First-principles data

At the ωB97M-V with measured sublimation enthalpies level, the reaction MoO2(acac)2(g) + 3 HCOOH(g) → Mo(s) + 2 CH2CCHC(CH2)OH(g) + 3 CO2(g) + 4 H2O(g) (acac: acetylacetonate) (remark: this method missed its lab check) shows a ΔH<sub>r</sub> at 298 K of 3.32 eV.